Computed values

a-Co2Fe2B; DFT (r2SCAN) (remark: a learned potential made the glass); ρ 7.81 g/cm^3
non-crystalline ZrN (atomic ratio Zr:N = 62:38); DFT (r2SCAN) (remark: a learned potential made the glass; some cells are partly ordered); ρ 6.46 g/cm^3